Relaxed structures from a DFT study of these cases:
- B on C's site with added H near the interface of SiO2 on the polar faces of 4H-SiC
- B on C's site near the interface of SiO2 on the polar faces of 4H-SiC

They can include metastable forms and reference structures, such as a clean host or a free molecule. Learned potentials proposed many of the starting structures, and made any amorphous part.

A periodic cell (BC90H8O63Si120, net moment 1 μB), relaxed in r2SCAN:
282
Lattice="11.0972 0 0 -0.4268 11.089 0 -0.8096 0.6209 25.9901" pbc="T T T"
C 4.066 4.63 0.497
C 4.934 1.63 0.636
C 3.175 7.62 0.616
C 7.965 1.035 0.723
C 1.89 2.377 0.746
C 0.976 5.296 0.717
C 6.163 6.858 0.688
C 8.281 9.021 0.69
C 2.321 10.554 0.745
C 10.854 0.105 0.75
C 10.017 3.046 0.772
C 7.037 3.884 0.764
C 9.187 6.061 0.803
C 0.186 8.283 0.79
C 5.307 9.81 0.771
Si 3.629 2.893 1.223
Si 2.758 5.848 1.159
Si 6.6 2.169 1.334
Si 5.743 5.125 1.283
Si 7.858 7.316 1.342
Si 4.882 8.079 1.321
Si 1.898 8.812 1.33
Si 7.038 10.315 1.258
Si 4.037 11.037 1.348
Si 1.463 0.655 1.366
Si 0.609 3.573 1.371
Si 8.742 4.312 1.377
Si -0.221 6.58 1.424
Si 9.987 9.493 1.366
Si 9.638 1.358 1.482
C 2.755 5.839 3.114
C 1.472 0.662 3.247
C 6.6 2.146 3.221
C 3.624 2.893 3.15
C 0.623 3.603 3.25
C 8.741 4.353 3.25
C 5.734 5.107 3.183
C 7.88 7.314 3.225
C 4.884 8.065 3.204
C 1.908 8.799 3.218
C 10.004 9.516 3.249
C 7.039 10.306 3.179
C 4.039 11.029 3.227
C 9.608 1.381 3.317
C -0.217 6.567 3.278
Si 6.176 0.423 3.846
Si 3.189 1.173 3.843
Si 5.315 3.382 3.828
Si 2.344 4.122 3.808
Si 7.443 5.589 3.845
Si 4.453 6.335 3.813
Si 1.501 7.067 3.841
Si 6.596 8.566 3.827
Si 3.61 9.298 3.849
Si 0.215 1.89 3.91
Si 8.306 2.628 3.874
Si 10.45 4.839 3.881
Si 9.586 7.799 3.88
Si 0.624 10.021 3.87
Si 8.731 10.746 3.888
C 6.175 0.412 5.738
C 3.189 1.167 5.744
C 5.319 3.377 5.728
C 2.346 4.123 5.719
C 7.447 5.591 5.74
C 4.459 6.336 5.72
C 1.498 7.068 5.739
C 6.594 8.561 5.729
C 3.61 9.291 5.74
C 0.208 1.893 5.786
C 8.31 2.63 5.751
C 10.449 4.845 5.762
C 9.589 7.803 5.765
C 0.626 10.025 5.767
C 8.729 10.751 5.772
Si 1.489 0.665 6.398
Si 9.585 1.393 6.379
Si 6.599 2.137 6.355
Si 3.616 2.89 6.367
Si 0.646 3.625 6.375
Si 8.735 4.357 6.365
Si 5.734 5.104 6.356
Si 2.767 5.838 6.375
Si -0.211 6.574 6.367
Si 7.869 7.324 6.359
Si 4.887 8.061 6.363
Si 1.912 8.792 6.381
Si 10.015 9.529 6.394
Si 7.018 10.276 6.389
Si 4.039 11.012 6.368
C 6.603 2.133 8.223
C 8.74 4.358 8.246
C 5.732 5.108 8.245
C -0.207 6.579 8.246
C 7.866 7.332 8.238
C 4.034 11 8.248
C 1.487 0.669 8.292
C 9.584 1.392 8.256
C 3.614 2.89 8.258
C 0.653 3.625 8.259
C 2.765 5.837 8.279
C 4.889 8.058 8.262
C 1.909 8.791 8.275
C 10.015 9.535 8.281
C 7.015 10.281 8.284
Si 7.002 3.854 8.836
Si 9.168 6.115 8.829
Si 7.875 0.923 8.91
Si 4.902 1.634 8.89
Si 1.927 2.399 8.925
Si 10.046 3.107 8.852
Si 4.039 4.598 8.92
Si 1.059 5.345 8.912
Si 6.167 6.829 8.89
Si 3.191 7.562 8.916
Si 0.201 8.299 8.902
Si 8.297 9.049 8.904
Si 5.305 9.783 8.917
Si 2.339 10.516 8.913
Si -0.658 11.267 8.908
C 10.058 3.102 10.718
C 7.014 3.882 10.691
C 9.168 6.132 10.681
C 7.882 0.932 10.826
C 1.913 2.411 10.839
C 4.04 4.623 10.835
C 1.054 5.346 10.828
C 6.168 6.834 10.791
C 3.188 7.568 10.828
C 0.184 8.292 10.796
C 8.29 9.056 10.802
C 5.305 9.77 10.827
C 2.296 10.493 10.806
C -0.67 11.279 10.804
B 4.886 1.63 10.859
Si 8.747 4.377 11.119
Si 1.473 0.674 11.422
Si 5.777 5.103 11.404
Si -0.26 6.568 11.409
Si 7.881 7.31 11.397
Si 1.878 8.789 11.432
Si 10.008 9.548 11.405
Si 7.006 10.293 11.447
Si 9.591 1.437 11.466
Si 6.642 2.226 11.494
Si 0.604 3.632 11.475
Si 2.759 5.854 11.473
Si 4.896 8.057 11.475
Si 3.976 10.957 11.519
Si 3.579 2.949 11.581
C 8.745 4.345 12.845
C 1.478 0.681 13.281
C 5.817 5.086 13.289
C -0.286 6.541 13.313
C 7.9 7.279 13.296
C 1.872 8.796 13.31
C 10.013 9.565 13.277
C 7.015 10.287 13.337
C 9.586 1.459 13.444
C 6.637 2.191 13.43
C 0.566 3.632 13.427
C 2.78 5.863 13.381
C 4.915 8.056 13.421
C 4.007 10.961 13.446
C 3.575 2.938 13.523
Si 7.641 5.448 13.818
Si 8.366 2.891 13.917
Si 10.198 4.805 13.874
Si 4.552 6.303 13.944
Si 1.416 7.078 13.92
Si 9.594 7.823 13.864
Si 0.615 10.049 13.903
Si 8.724 10.784 13.943
Si 6.163 0.431 13.981
Si 3.163 1.145 13.992
Si 0.226 1.878 14.009
Si 5.356 3.422 14
Si 6.658 8.534 13.976
Si 2.237 4.207 14.084
Si 3.55 9.211 14.063
C 8.732 4.426 15.173
H 1.254 7.146 15.368
O 9.534 7.956 15.496
O 6.053 0.434 15.599
O 2.951 1.03 15.623
O 5.523 3.641 15.631
O 4.778 6.17 15.576
O 6.983 8.571 15.61
O 0.664 10.218 15.551
O 8.729 10.528 15.577
O 0.425 1.666 15.671
O 1.96 4.5 15.694
O 3.312 8.921 15.676
Si 8.48 9.017 16.147
Si 1.524 0.549 16.244
H 8.714 4.473 16.259
Si 5.176 4.927 16.552
H 10.396 1.767 17.106
Si 2.382 5.135 17.132
O 2.424 6.75 17.138
Si 3.071 8.242 17.142
Si 6.217 0.748 17.16
O 7.443 1.786 17.323
O 3.865 4.569 17.429
O 6.26 5.306 17.684
O 8.746 8.967 17.716
O 4.88 1.454 17.763
O 4.537 8.173 17.807
O 1.214 11.512 17.845
O 6.075 10.404 17.88
O 10.01 1.541 17.964
O 2.089 9.114 18.09
Si 8.597 2.16 18.392
O 1.487 4.574 18.357
O 8.71 3.783 18.522
O 8.944 6.488 18.708
Si 5.572 9.067 18.652
Si 8.385 7.994 18.952
Si 1.472 10.335 18.959
O 6.773 8.069 19.065
Si 4.556 2.216 19.161
O 2.992 2.599 19.295
Si 5.879 5.046 19.28
O 5.49 3.486 19.422
Si 8.699 5.082 19.492
Si 1.879 3.694 19.676
O 0.055 10.024 19.657
O 8.151 1.457 19.782
H 4.826 5.931 19.766
O 4.839 9.557 19.992
O 0.527 2.985 20.22
O 7.229 5.235 20.156
O 2.496 10.681 20.188
O 4.969 1.166 20.31
O 9.042 8.595 20.287
O 9.807 4.872 20.643
Si 4.051 10.769 20.686
Si 10.085 9.701 20.826
O 2.433 4.646 20.895
Si 8.661 1.173 21.283
Si -0.521 3.605 21.305
O 9.25 10.996 21.318
O 9.507 2.486 21.734
O 1.052 6.705 21.75
O -0.231 9.035 22.08
O 7.344 0.932 22.213
Si 1.647 5.255 22.183
O 4.514 10.666 22.236
O 0.402 4.229 22.507
Si 0.194 7.643 22.755
Si 5.621 11.522 23.073
O 9.965 6.799 23.196
O 2.528 5.524 23.514
O 5.225 1.574 23.835
O 1.141 7.918 24.045
O 8.836 4.458 24.09
O 4.097 3.699 24.21
O 9.776 2.03 24.309
O 5.085 5.984 24.303
O 3.94 8.175 24.259
O 6.681 8.243 24.266
O 2.394 10.112 24.324
O 8.711 10.373 24.322
O 6.162 10.649 24.307
O 0.003 11.229 24.321
O 2.622 1.579 24.355
Si 9.593 5.876 24.463
Si 3.68 5.176 24.603
Si 4.072 2.205 24.744
Si 5.326 7.508 24.81
Si 2.446 8.557 24.758
Si 7.32 9.666 24.828
Si 1.502 11.313 24.893
Si 9.637 11.622 24.877
Si 8.805 3.119 25.035
O 7.454 2.135 25.314
O -0.09 5.663 25.276
O 8.551 6.763 25.345
H 0.998 3.009 25.641
H 6.26 4.495 25.659
H -0.645 8.857 25.685
H 4.466 10.441 25.668

A periodic cell (BC90H8O63Si120, charge +1), relaxed in HSE06:
282
Lattice="11.0972 0 0 -0.4268 11.089 0 -0.8096 0.6209 25.9901" pbc="T T T"
C 4.063 4.629 0.507
C 4.936 1.629 0.65
C 3.171 7.619 0.629
C 7.968 1.04 0.733
C 0.972 5.294 0.725
C 6.16 6.858 0.703
C 8.277 9.024 0.705
C 10.854 0.106 0.77
C 1.89 2.375 0.764
C 10.017 3.045 0.795
C 7.037 3.885 0.779
C 9.188 6.062 0.808
C 0.185 8.283 0.808
C 5.309 9.811 0.783
C 2.32 10.554 0.762
Si 3.631 2.893 1.231
Si 2.755 5.846 1.167
Si 6.601 2.17 1.346
Si 5.74 5.125 1.289
Si 7.857 7.315 1.347
Si 4.88 8.079 1.327
Si 1.897 8.812 1.341
Si 7.038 10.32 1.267
Si 1.462 0.655 1.38
Si 0.61 3.573 1.385
Si 8.742 4.314 1.389
Si -0.223 6.578 1.437
Si 9.984 9.493 1.377
Si 4.037 11.037 1.357
Si 9.638 1.357 1.498
C 2.755 5.837 3.123
C 6.6 2.146 3.233
C 3.624 2.893 3.159
C 5.733 5.107 3.192
C 7.88 7.313 3.234
C 4.883 8.064 3.213
C 1.907 8.798 3.23
C 7.039 10.306 3.189
C 4.039 11.028 3.237
C 1.472 0.661 3.261
C 9.608 1.38 3.333
C 0.623 3.602 3.265
C 8.741 4.353 3.262
C -0.217 6.565 3.292
C 10.003 9.514 3.261
Si 6.176 0.422 3.847
Si 3.188 1.172 3.843
Si 5.315 3.383 3.828
Si 2.345 4.121 3.81
Si 7.442 5.589 3.847
Si 4.453 6.334 3.814
Si 1.502 7.065 3.844
Si 6.596 8.566 3.827
Si 3.61 9.296 3.849
Si 0.216 1.888 3.915
Si 8.307 2.628 3.876
Si 10.45 4.837 3.886
Si 9.586 7.798 3.884
Si 0.623 10.019 3.874
Si 8.73 10.744 3.893
C 6.174 0.411 5.74
C 3.188 1.165 5.747
C 5.32 3.377 5.73
C 2.347 4.121 5.724
C 7.448 5.59 5.745
C 4.459 6.335 5.724
C 1.499 7.064 5.744
C 6.593 8.56 5.732
C 3.609 9.287 5.741
C 0.208 1.89 5.795
C 8.311 2.63 5.755
C 10.451 4.843 5.77
C 9.59 7.801 5.77
C 0.626 10.022 5.773
C 8.728 10.749 5.778
Si 6.601 2.137 6.34
Si 5.735 5.105 6.348
Si 1.488 0.661 6.393
Si 9.584 1.391 6.373
Si 3.619 2.888 6.355
Si 0.649 3.622 6.371
Si 8.736 4.356 6.361
Si 2.769 5.836 6.372
Si -0.209 6.572 6.362
Si 7.868 7.324 6.353
Si 4.888 8.059 6.356
Si 1.912 8.788 6.376
Si 10.014 9.526 6.391
Si 7.016 10.274 6.382
Si 4.037 11.007 6.353
C 6.606 2.135 8.212
C 8.744 4.356 8.248
C 5.734 5.108 8.243
C -0.204 6.575 8.244
C 7.866 7.332 8.235
C 4.029 10.992 8.236
C 1.485 0.664 8.294
C 9.581 1.39 8.255
C 3.617 2.887 8.255
C 0.659 3.62 8.261
C 2.769 5.831 8.281
C 4.888 8.057 8.26
C 1.909 8.785 8.273
C 10.014 9.533 8.281
C 7.012 10.281 8.282
Si 4.91 1.62 8.846
Si 10.05 3.102 8.841
Si 7.005 3.855 8.821
Si 9.17 6.117 8.816
Si 7.87 0.922 8.894
Si 1.934 2.391 8.911
Si 4.046 4.593 8.907
Si 1.061 5.341 8.905
Si 6.168 6.832 8.879
Si 3.193 7.558 8.908
Si 0.199 8.296 8.894
Si 8.295 9.049 8.895
Si 5.303 9.781 8.902
Si 2.336 10.509 8.901
Si -0.663 11.264 8.899
C 10.071 3.096 10.712
C 7.018 3.896 10.679
C 9.169 6.141 10.669
C 7.847 0.942 10.815
B 4.915 1.587 10.814
C 1.949 2.393 10.831
C 4.057 4.604 10.828
C 1.059 5.34 10.822
C 6.165 6.848 10.782
C 3.189 7.561 10.821
C 0.178 8.29 10.788
C 8.28 9.065 10.793
C 5.293 9.786 10.816
C 2.282 10.481 10.798
C -0.686 11.282 10.796
Si 8.758 4.39 11.098
Si 1.458 0.665 11.419
Si 5.786 5.123 11.401
Si -0.262 6.569 11.401
Si 7.88 7.318 11.387
Si 1.866 8.777 11.427
Si 9.999 9.547 11.396
Si 6.994 10.298 11.443
Si 9.581 1.447 11.47
Si 6.651 2.279 11.513
Si 0.607 3.639 11.481
Si 2.753 5.854 11.474
Si 4.886 8.062 11.474
Si 3.936 10.939 11.533
Si 3.553 2.991 11.623
C 8.747 4.343 12.822
C 1.472 0.681 13.27
C 5.822 5.093 13.278
C -0.287 6.537 13.299
C 7.899 7.279 13.278
C 1.867 8.793 13.3
C 10.009 9.565 13.262
C 7.008 10.292 13.326
C 9.578 1.46 13.434
C 6.633 2.201 13.422
C 0.566 3.629 13.418
C 2.782 5.861 13.372
C 4.912 8.061 13.41
C 3.998 10.961 13.443
C 3.579 2.937 13.521
Si 7.646 5.451 13.799
Si 9.591 7.823 13.849
Si 8.369 2.899 13.906
Si 10.195 4.807 13.857
Si 4.556 6.308 13.939
Si 1.412 7.077 13.912
Si 0.608 10.047 13.893
Si 8.72 10.778 13.934
Si 6.16 0.434 13.978
Si 3.149 1.139 13.993
Si 0.22 1.874 14.005
Si 5.363 3.438 14.004
Si 6.659 8.535 13.962
Si 2.227 4.218 14.089
Si 3.541 9.205 14.065
C 8.732 4.43 15.144
H 1.254 7.136 15.359
O 9.534 7.95 15.474
O 0.656 10.22 15.532
O 6.051 0.456 15.588
O 2.932 1.032 15.614
O 5.526 3.66 15.622
O 4.786 6.175 15.561
O 6.988 8.565 15.586
O 8.727 10.513 15.558
O 0.417 1.661 15.657
O 1.948 4.507 15.685
O 3.302 8.917 15.668
Si 8.48 9.005 16.134
Si 1.509 0.544 16.241
H 8.716 4.476 16.229
Si 5.172 4.941 16.552
H 10.394 1.808 17.111
Si 2.372 5.145 17.129
O 2.414 6.756 17.112
Si 3.058 8.246 17.143
Si 6.212 0.752 17.159
O 7.449 1.771 17.325
O 3.855 4.579 17.405
O 6.246 5.312 17.685
O 8.74 8.944 17.696
O 4.882 1.47 17.751
O 4.52 8.185 17.807
O 1.201 11.497 17.834
O 6.051 10.402 17.859
O 10.01 1.563 17.96
O 2.067 9.11 18.077
Si 8.595 2.165 18.397
O 1.486 4.587 18.352
O 8.69 3.788 18.508
O 8.931 6.483 18.714
Si 5.562 9.073 18.652
Si 8.376 7.989 18.947
O 6.766 8.077 19.05
Si 1.462 10.328 18.96
Si 4.544 2.223 19.152
O 2.983 2.608 19.274
Si 5.867 5.048 19.284
O 5.472 3.493 19.415
Si 8.686 5.076 19.494
Si 1.876 3.703 19.672
O 0.052 10.022 19.665
O 8.162 1.463 19.786
H 4.815 5.938 19.767
O 4.843 9.565 19.992
O 0.527 2.994 20.207
O 7.217 5.231 20.154
O 2.497 10.671 20.173
O 4.952 1.168 20.293
O 9.035 8.598 20.27
O 9.79 4.849 20.64
Si 4.046 10.773 20.682
Si 10.078 9.691 20.828
O 2.434 4.651 20.887
Si 8.665 1.168 21.287
Si -0.518 3.597 21.302
O 9.239 10.982 21.318
O 9.528 2.466 21.74
O 1.056 6.698 21.762
O -0.245 9.013 22.077
O 7.343 0.937 22.209
Si 1.652 5.247 22.183
O 4.514 10.682 22.228
O 0.409 4.221 22.494
Si 0.196 7.633 22.764
Si 5.623 11.527 23.071
O 9.975 6.786 23.218
O 2.532 5.502 23.515
O 5.228 1.569 23.846
O 1.146 7.919 24.048
O 8.834 4.457 24.123
O 4.112 3.697 24.232
O 9.765 2.028 24.333
O 5.08 5.988 24.319
O 3.937 8.179 24.278
O 6.68 8.243 24.293
O 2.387 10.113 24.343
O 8.713 10.374 24.35
O 6.167 10.648 24.3
O 0.002 11.241 24.344
O 2.627 1.579 24.376
Si 9.594 5.872 24.485
Si 3.682 5.172 24.609
Si 4.078 2.202 24.755
Si 5.321 7.511 24.824
Si 2.443 8.559 24.768
Si 7.317 9.669 24.839
Si 1.502 11.317 24.909
Si 9.635 11.623 24.897
Si 8.802 3.116 25.06
O 7.454 2.136 25.35
O -0.096 5.661 25.306
O 8.559 6.761 25.368
H 0.997 3.004 25.66
H 6.259 4.496 25.675
H -0.646 8.858 25.704
H 4.47 10.442 25.68

A periodic cell (BC90H8O63Si120, charge +1, net moment 2 μB), relaxed in HSE06:
282
Lattice="11.0972 0 0 -0.4268 11.089 0 -0.8096 0.6209 25.9901" pbc="T T T"
C 4.062 4.634 0.507
C 3.171 7.625 0.63
C 7.967 1.046 0.734
C 4.935 1.634 0.651
C 0.971 5.3 0.726
C 6.159 6.863 0.704
C 8.277 9.029 0.706
C 10.853 0.111 0.771
C 1.889 2.381 0.764
C 10.016 3.05 0.796
C 7.035 3.89 0.78
C 9.187 6.067 0.808
C 0.185 8.289 0.809
C 5.308 9.816 0.784
C 2.32 10.56 0.763
Si 3.629 2.898 1.231
Si 2.754 5.852 1.168
Si 6.599 2.175 1.347
Si 5.739 5.13 1.29
Si 7.856 7.321 1.348
Si 4.879 8.085 1.329
Si 1.897 8.818 1.342
Si 7.037 10.325 1.268
Si 1.461 0.66 1.38
Si 0.608 3.578 1.385
Si 8.74 4.32 1.389
Si -0.223 6.584 1.438
Si 9.984 9.498 1.378
Si 4.036 11.043 1.358
Si 9.637 1.363 1.498
C 2.753 5.844 3.123
C 6.599 2.151 3.234
C 3.623 2.899 3.16
C 5.731 5.112 3.193
C 7.879 7.319 3.235
C 4.882 8.07 3.215
C 1.907 8.804 3.231
C 7.039 10.311 3.189
C 4.038 11.034 3.239
C 1.471 0.667 3.261
C 9.607 1.386 3.333
C 0.621 3.608 3.264
C 8.739 4.359 3.262
C -0.218 6.571 3.293
C 10.003 9.52 3.262
Si 6.176 0.427 3.848
Si 3.187 1.178 3.844
Si 5.313 3.388 3.829
Si 2.342 4.128 3.809
Si 7.44 5.594 3.848
Si 4.451 6.34 3.815
Si 1.5 7.072 3.845
Si 6.595 8.571 3.828
Si 0.215 1.894 3.915
Si 8.306 2.634 3.877
Si 10.448 4.844 3.887
Si 9.584 7.803 3.884
Si 3.609 9.303 3.852
Si 0.622 10.025 3.875
Si 8.729 10.749 3.893
C 6.176 0.415 5.741
C 3.187 1.172 5.748
C 5.318 3.382 5.731
C 2.343 4.13 5.72
C 7.445 5.595 5.745
C 4.457 6.342 5.726
C 1.497 7.073 5.746
C 6.593 8.565 5.733
C 3.609 9.296 5.746
C 0.207 1.896 5.794
C 8.31 2.634 5.756
C 10.447 4.85 5.77
C 9.588 7.807 5.77
C 0.625 10.029 5.774
C 8.728 10.754 5.778
Si 6.601 2.14 6.339
Si 5.732 5.11 6.349
Si 1.488 0.668 6.393
Si 9.585 1.395 6.373
Si 3.611 2.898 6.353
Si 0.645 3.629 6.37
Si 8.732 4.361 6.362
Si 2.766 5.844 6.372
Si -0.212 6.579 6.363
Si 7.867 7.328 6.354
Si 4.887 8.066 6.359
Si 1.912 8.797 6.379
Si 10.014 9.531 6.391
Si 7.018 10.277 6.384
Si 4.04 11.017 6.355
C 6.607 2.133 8.214
C 3.606 2.898 8.245
C 8.737 4.359 8.25
C 5.729 5.111 8.244
C -0.207 6.583 8.245
C 7.864 7.334 8.236
C 4.036 11.004 8.245
C 1.486 0.672 8.293
C 9.583 1.391 8.254
C 0.651 3.629 8.257
C 2.763 5.842 8.279
C 4.889 8.064 8.264
C 1.912 8.798 8.279
C 10.015 9.536 8.281
C 7.016 10.282 8.286
Si 4.9 1.653 8.836
Si 10.046 3.105 8.839
Si 6.996 3.855 8.818
Si 9.167 6.118 8.817
Si 7.877 0.922 8.896
Si 1.921 2.403 8.911
Si 4.035 4.603 8.905
Si 1.056 5.348 8.904
Si 6.167 6.832 8.88
Si 3.192 7.566 8.909
Si 0.202 8.303 8.894
Si 8.299 9.047 8.896
Si 5.308 9.788 8.906
Si 2.342 10.525 8.901
Si -0.659 11.266 8.899
C 10.055 3.091 10.707
C 6.979 3.849 10.682
C 9.163 6.124 10.669
C 7.884 0.918 10.82
B 4.858 1.662 10.807
C 1.901 2.41 10.83
C 4.037 4.612 10.825
C 1.05 5.344 10.82
C 6.166 6.83 10.783
C 3.193 7.567 10.822
C 0.192 8.296 10.789
C 8.294 9.046 10.795
C 5.312 9.784 10.823
C 2.324 10.524 10.801
C -0.667 11.272 10.797
Si 8.747 4.364 11.091
Si 1.467 0.676 11.416
Si 5.767 5.096 11.399
Si -0.261 6.566 11.397
Si 7.882 7.301 11.387
Si 1.887 8.786 11.428
Si 10.011 9.542 11.396
Si 7.024 10.276 11.447
Si 9.605 1.429 11.464
Si 6.713 2.197 11.52
Si 0.592 3.635 11.468
Si 2.748 5.851 11.467
Si 4.896 8.046 11.476
Si 3.529 2.963 11.597
Si 3.994 10.904 11.563
C 8.732 4.333 12.816
C 1.475 0.679 13.269
C 5.814 5.079 13.273
C -0.289 6.533 13.295
C 7.898 7.267 13.28
C 1.874 8.796 13.299
C 10.014 9.558 13.263
C 7.017 10.278 13.331
C 9.582 1.451 13.434
C 6.626 2.176 13.417
C 0.556 3.628 13.414
C 2.777 5.859 13.368
C 4.915 8.052 13.412
C 4.012 10.961 13.448
C 3.563 2.937 13.519
Si 10.19 4.801 13.847
Si 7.636 5.439 13.795
Si 9.591 7.816 13.849
Si 8.371 2.888 13.901
Si 4.55 6.296 13.935
Si 1.411 7.073 13.906
Si 0.611 10.046 13.893
Si 8.728 10.769 13.937
Si 6.173 0.417 13.992
Si 3.149 1.143 13.991
Si 0.224 1.873 14.004
Si 5.348 3.424 13.99
Si 6.664 8.521 13.966
Si 2.221 4.212 14.081
Si 3.544 9.193 14.069
C 8.726 4.421 15.137
H 1.251 7.145 15.353
O 9.535 7.942 15.475
O 0.658 10.215 15.532
O 6.061 0.44 15.599
O 2.941 1.018 15.612
O 5.526 3.641 15.609
O 4.786 6.16 15.557
O 6.99 8.557 15.59
O 8.732 10.506 15.561
O 0.426 1.659 15.656
O 1.937 4.508 15.679
O 3.307 8.915 15.671
Si 8.484 8.997 16.137
Si 1.514 0.539 16.239
H 8.712 4.461 16.222
Si 5.171 4.92 16.542
H 10.401 1.805 17.112
Si 2.372 5.137 17.122
O 2.422 6.749 17.11
Si 3.062 8.24 17.145
Si 6.217 0.746 17.169
O 7.452 1.767 17.328
O 3.852 4.561 17.393
O 6.245 5.292 17.675
O 8.742 8.939 17.699
O 4.884 1.465 17.752
O 4.523 8.182 17.809
O 1.206 11.49 17.833
O 6.056 10.399 17.873
O 10.014 1.556 17.959
O 2.068 9.102 18.078
O 1.488 4.583 18.35
Si 8.6 2.161 18.397
O 8.697 3.784 18.505
O 8.934 6.479 18.714
Si 5.564 9.066 18.659
Si 8.378 7.984 18.95
Si 1.463 10.322 18.959
O 6.768 8.07 19.054
Si 4.542 2.216 19.153
O 2.981 2.603 19.276
Si 5.866 5.04 19.275
O 5.469 3.487 19.417
Si 8.687 5.071 19.493
Si 1.876 3.701 19.671
O 0.052 10.019 19.663
O 8.165 1.462 19.786
H 4.815 5.933 19.751
O 4.842 9.555 20
O 7.215 5.225 20.146
O 0.526 2.993 20.206
O 2.497 10.664 20.174
O 4.951 1.16 20.292
O 9.037 8.593 20.273
O 9.786 4.846 20.643
Si 4.046 10.766 20.685
Si 10.08 9.689 20.828
O 2.434 4.65 20.886
Si 8.667 1.165 21.288
Si -0.518 3.595 21.303
O 9.239 10.978 21.317
O 9.531 2.463 21.742
O 1.056 6.697 21.762
O -0.241 9.014 22.077
O 7.343 0.936 22.209
Si 1.652 5.247 22.182
O 4.513 10.681 22.231
O 0.41 4.22 22.494
Si 0.198 7.634 22.764
Si 5.623 11.528 23.071
O 9.976 6.79 23.218
O 2.533 5.502 23.514
O 5.226 1.572 23.844
O 1.148 7.92 24.048
O 8.832 4.463 24.123
O 4.117 3.702 24.234
O 9.763 2.033 24.334
O 5.079 5.994 24.32
O 3.937 8.186 24.279
O 6.679 8.248 24.294
O 2.384 10.118 24.343
O 6.167 10.653 24.303
O 0.001 11.248 24.345
O 2.627 1.585 24.377
O 8.713 10.378 24.351
Si 9.594 5.877 24.486
Si 3.682 5.176 24.61
Si 4.079 2.206 24.755
Si 5.32 7.516 24.826
Si 2.442 8.564 24.769
Si 7.317 9.674 24.841
Si 1.501 11.323 24.909
Si 9.634 11.629 24.898
Si 8.8 3.122 25.061
O -0.097 5.666 25.307
O 7.451 2.142 25.35
O 8.559 6.767 25.369
H 0.996 3.01 25.66
H 6.256 4.501 25.676
H -0.646 8.863 25.705
H 4.468 10.447 25.682
